First-principles data

TaLi₇O₆ (space group R3) (-2.25% biaxial strain in (112̄0), no Poisson relaxation) was studied in r2SCAN meta-GGA, where its εs equals 11.0. Within DFT (PBEsol), ZrZnCu₂Se₄ (space group I4̄2m) (remark: doubtful) is found to have an εs of 13.4. Be₂Si₂BiSb₃ (space group C2) was studied in DFT (PBEsol) (remark: doubtful), where its εs equals 15.4. TaSr₂NO₃ (space group Cmcm) (ε_biax = -2.4% in the (010) plane) was studied in r2SCAN meta-GGA (remark: doubtful), where its εs equals 61.2. Within r2SCAN meta-GGA, HgNa₂SiSeTe₃ (space group Cm) (remark: doubtful) is found to have an εs of 13.3. scheelite-type VLuO₄ (space group I4₁/a) (ε_biax = +1% in the (110) plane) was studied in DFT (PBEsol), where its εs equals 17.2. RhClIBr (space group C2) was studied in r²SCAN+D3(BJ)-ATM, where its εs equals 6.8. Within r2SCAN meta-GGA, AgCuSc₂Se₄ (space group Cm) (remark: doubtful) is found to have an εs of 18.7. Within r2SCAN meta-GGA, AlZnAsS (space group R3m) (ε_biax = +2% in the (101̄0) plane) is found to have an εs of 10.2. K2NaH2F (space group Cmcm) was studied in r2SCAN meta-GGA, where its εs equals 33.7. Within r²SCAN+D3(BJ)-ATM, TaCuAg₂Te₄ (space group P4̄2m) is found to have an εs of 7.8. ordered BeSiAs₀.₅P₁.₅ (space group C2) was studied in DFT (PBEsol) (remark: doubtful), where its εs equals 11.1. SrLi₂Te₂ (space group P3̄m1) was studied in DFT (PBEsol), where its εs equals 9.7. Within r2SCAN meta-GGA, Mg2In2O5 (space group R3m) (+3% uniaxial strain along [0001]) is found to have an εs of 13.2. BeZn3TeS3 (space group R3m) was studied in GAM, where its εs equals 10.8. Within DFT-LDA, ScAsO₃ (space group R3m) is found to have an εs of 9.6. CaMg3Ta2N6 (space group P1) was studied in r2SCAN meta-GGA, where its εs equals 9.7. Within r2SCAN meta-GGA, Sn3Pb5O12 (space group P1) (remark: doubtful) is found to have an εs of 23.8. Ga₂KF₇ (space group Cmmm) (lattice fixed to that of KSc₂F₇) was studied in DFT (PBEsol), where its εs equals 28.3. Within DFT (PBEsol), SrTiO3 (space group R-3) (+3% biaxial strain in the (10-10) plane) is found to have an εs of 19.5. Experiment gives unstrained SrTiO3 (Pm-3m) a static permittivity of 320 (bulk, paraelectric). Within r2SCAN meta-GGA, Pb₂HfGeO₈ (space group Cmm2) (remark: doubtful) is found to have an εs of 19.5. ordered Ba₂.₅Sr₀.₅OSe₂ (space group C2/m) was studied in DFT (PBEsol), where its εs equals 19.9. Within DFT (PBEsol), ZnPtF₆ (space group R3̄) (lattice fixed to that of PtHgF₆) is found to have an εs of 6.5. Within r²SCAN+D3(BJ), SnSrO₃ (space group Imma) is found to have an εs of 16.4. In the lab, SnSrO3 (Pnma) shows a static permittivity of 12 (ceramic).